Si-terminated TiSi(210) slab with CH2CHC adsorbed (bulk axes b < c < a); rev-vdW-DF2 (remark: this method missed its lab check); formation energy (against CH4(g) and H2(g)) 2.99 eV
cyclo[CH2CH2CH2CHCHCH] surface species on nickel (111); rev-vdW-DF2 (remark: this method missed its lab check); formation energy (against CH4(g) and H2(g)) 4.31 eV
N on O's site in amorphous InGaZnO4 (cooled at 3 K/ps), at an O site originally bonded to Ga at 1.85 Å, Zn at 1.96 Å, In at 2.16 Å, In at 2.38 Å, Fermi level at the conduction band minimum, against ½N2 and ½O2; DD-PBE0 (remark: a learned potential made the glass; not checked against measurements, and a related check on crystals missed; a single hole may be bound too weakly; one site in one model); formation energy (charge 0) 5.09 eV
oxygen interstitial (O_i) in a-In-Ga-Zn-O with In:Ga:Zn = 1:4:1, at a site where it rests at charge 0 as a peroxide ion, with O bonded to In at 2.17 Å, In at 2.23 Å, and O bonded to Ga at 1.93 Å, Ga at 2.02 Å, Fermi level at the conduction band minimum, against ½O2; HISS (remark: a learned potential made the glass; not checked against measurements, and a related check on crystals missed; a single hole may be bound too weakly; one site in one model); formation energy (charge -1) -0.36 eV
chlorine interstitial (Cl_i) in a-In-Ga-Zn-O with In:Ga:Zn = 3:1:1, at a site where it rests at charge -1 as a chloride ion, with Cl bonded to In at 2.56 Å, Zn at 2.85 Å, In at 2.93 Å, Fermi level at the conduction band minimum, against ½Cl2; DD-PBE0 (remark: a learned potential made the glass; not checked against measurements; one site in one model; includes a lasting rearrangement of the glass); formation energy (charge -1) -0.74 eV
Ga_Hf near the a-HfO2/a-InGaZn4O7 interface, 3.8 Å into the amorphous HfO2 from interface 1, at a site bonded to 7 O, Fermi level at the VBM of amorphous InGaZn4O7, against α-Ga and hcp Hf; HISS (remark: one site in one model; includes a wider rearrangement of the stack; not converged with the cell's size; a hybrid's energy for a metal is a doubtful reference; not checked against measurements); formation energy (charge 0) 7.74 eV
Ti(CH3C(CH2)CH3)F3 adsorbed on Al-terminated γ-TiAl(110); r2SCAN+rVV10//rev-vdW-DF2 (remark: the same calculation in rev-vdW-DF2 missed its lab check; the slab's lower magnetic state isn't used); formation energy (against Ti(s), CH4(g), HF(g) and H2(g)) -3.65 eV
cyclo[CH(SiI2)CHCHCHCH] adsorbed on Si-terminated C49-TiSi2(021) (axes a < c < b); optB88-vdW//rev-vdW-DF2 (remark: the same calculation in rev-vdW-DF2 missed its lab check; some starts fell apart, so it may be short-lived); formation energy (against HI(g), SiH4(g), CH4(g) and H2(g)) 3.09 eV
oxygen interstitial (O_i) in a-In-Ga-Zn-O with In:Ga:Zn = 2:3:1, at a site where it rests at charge 0 as a peroxide ion, with O bonded to Ga at 1.95 Å, In at 2.11 Å, and O bonded to Ga at 2.09 Å, In at 2.17 Å, In at 2.27 Å, Fermi level at the conduction band minimum, against ½O2; HISS (remark: a learned potential made the glass; not checked against measurements, and a related check on crystals missed; one site in one model); formation energy (charge 0) 0.92 eV; formation energy (charge -2) -2.28 eV
N2_i molecule in a-In-Ga-Zn-O at an In:Ga:Zn atomic ratio of 1:1:2, at a site beside a void where it rests at charge 0 as an N2 molecule, with N bonded to no metal, and N bonded to Zn at 2.31 Å, Fermi level at the conduction band minimum, against N2 gas; r²SCAN (remark: a learned potential made the glass; not checked against measurements; without dispersion; one site in one model); formation energy (charge 0) 0.54 eV
MoH(EtCp) adsorbed on Mo(110); r2SCAN+rVV10//rev-vdW-DF2 (remark: the same calculation in rev-vdW-DF2 missed its lab check); formation energy (against Mo(s), CH4(g) and H2(g)) 5.50 eV
Cp adsorbed on Rh(111) precovered with 9.9 O per nm², 1.01 nm² cell; rev-vdW-DF2 (remark: this method missed its lab check on clean surfaces; the search may have missed a lower arrangement of the layer); formation energy (against CH4(g) and H2(g)) 4.95 eV; change in adsorption energy from the clean surface (positive if weaker) 1.35 eV
TaH2 adsorbed on N-terminated ε-TaN(10-11); RPBE//rev-vdW-DF2 (remark: the same calculation in rev-vdW-DF2 missed its lab check); formation energy (against Ta(s) and H2(g)) -0.17 eV
cyclo[CH(SiCl2)CHCHCHCH] adsorbed on Ru/Si-terminated CsCl-type RuSi(110); r2SCAN+rVV10//rev-vdW-DF2 (remark: the same calculation in rev-vdW-DF2 missed its lab check); formation energy (against HCl(g), SiH4(g), CH4(g) and H2(g)) 2.58 eV
CH3CH2O adsorbed on the W(110) surface; RPBE//rev-vdW-DF2 (remark: the same calculation in rev-vdW-DF2 missed its lab check); formation energy (against CH4(g), H2O(g) and H2(g)) 1.04 eV
N adatom on Co/Si-terminated CoSi(100); RPBE//rev-vdW-DF2 (remark: the same calculation in rev-vdW-DF2 missed its lab check); formation energy (against NH3(g) and H2(g)) 1.18 eV
Ru(C6H6) adsorbed on the Ru(0001) surface; rev-vdW-DF2 (remark: this method missed its lab check); formation energy (against Ru(s), CH4(g) and H2(g)) 5.68 eV
fluorine interstitial (F_i) in a-In-Ga-Zn-O with In:Ga:Zn = 5:1:3, at a site where it rests at charge -1 as a fluoride ion, with F bonded to In at 2.16 Å, In at 2.23 Å, Zn at 2.30 Å, Fermi level at the conduction band minimum, against ½F2; HSE (remark: a learned potential made the glass; not checked against measurements; one site in one model); formation energy (charge -1) -3.14 eV
oxygen vacancy near the a-SiO2/a-InGaZnO4 interface, 1.5 Å into the amorphous SiO2 from interface 2, at a site bonded to 2 Si, Fermi level at the VBM of amorphous InGaZnO4, against O2 molecules; r²SCAN (remark: one site in one model; includes a wider rearrangement of the stack; not converged with the cell's size; not checked against measurements); formation energy (charge +2) -0.97 eV
Al(N(CH3)2)2 on the Al termination of Al3Ti(110); RPBE//rev-vdW-DF2 (remark: the same calculation in rev-vdW-DF2 missed its lab check); formation energy (against Al(s), CH4(g), NH3(g) and H2(g)) 3.17 eV
substitutional N on the O site in amorphous In-Ga-O (In:Ga = 3:1), at an O site originally bonded to In at 2.13 Å, In at 2.21 Å, In at 2.31 Å, In at 2.64 Å, Fermi level at the conduction band minimum, against ½N2 and ½O2; r²SCAN (remark: a learned potential made the glass; not checked against measurements, and a related check on crystals missed; a single hole may be bound too weakly; one site in one model); formation energy (charge 0) 4.59 eV
self-trapped holes (a peroxide at charge +2) in amorphous In-Zn oxide (In:Zn = 1:3), on atoms within a few Å of an O site at the top of the valence band, originally bonded to Zn at 1.93 Å, Zn at 1.96 Å, Zn at 1.97 Å, Zn at 2.01 Å, Fermi level at the conduction band minimum, against the perfect film; HISS (remark: a learned potential made the glass; not checked against measurements, and a related check on crystals missed; one site in one model); formation energy (charge +2) 3.78 eV
(O2)_i in a-InGaO (In:Ga = 1:2), at a site beside a void where it rests at charge 0 as a triplet O2 molecule, with O bonded to no metal, and O bonded to no metal, Fermi level at the conduction band minimum, against O2 gas; HISS (remark: a learned potential made the glass; not checked against measurements, and a related check on crystals missed; without dispersion; one site in one model; includes a lasting rearrangement of the glass); formation energy (charge -2) -0.52 eV
O-site F dopant in amorphous InGaZnO (In/Ga/Zn = 4/2/3), at an O site originally bonded to Ga at 1.80 Å, Zn at 1.89 Å, In at 2.14 Å, Fermi level at the conduction band minimum, against ½F2 and ½O2; DD-PBE0 (remark: a learned potential made the glass; not checked against measurements; one site in one model; the ion has left its site, so it's more like an interstitial near a neutral vacancy); formation energy (charge -1) 0.35 eV